DFT results

| formula | case | theory | result |
|---|---|---|---|
| gaseous SiH2(py) | name: dihydrido(pyridine)silicon | ωB97X-D3(BJ) | zero-point energy correction 2.918 eV |
| gaseous LaH(NHMe)2 | name: hydridobis(methylamido)lanthanum | ωB97X-D3(BJ) | zero-point energy correction 3.000 eV |
| gaseous ZrBr4⁻ | doublet, anion of: zirconium tetrabromide | ωB97X-D3(BJ) | zero-point energy correction 0.080 eV; smallest harmonic wavenumber 32 cm⁻¹; largest harmonic wavenumber 280 cm⁻¹ |
| gaseous Ta(NtBu)(NMe2)3 | name: (tert-butylimido)tris(dimethylamido)tantalum | ωB97X-D3(BJ) | zero-point energy correction 10.183 eV |